[r2SCAN+rVV10] C17H13N3O [P-1]: average Bader charge of C = 0.18 e, average Bader charge of H = 0.07 e, average Bader charge of O = -1.23 e, average Bader charge of N = -0.92 e
[r2SCAN] SnGa3Cu4Y2 [P-4m2, no. 115]: volume per atom = 17.6 Å^3/atom